Simulation summary

compound	space group	case	functional	remark	result
HfSSe5Sn2	Cm	atomically thin sheet, 1 ML	rev-vdW-DF2	doubtful	E_vac − E_VBM 6.05 eV
ruthenium iridium nickel silicide (RuIr2NiSi8)	Cmmm	-	r2SCAN	-	E_form -0.42 eV atom⁻¹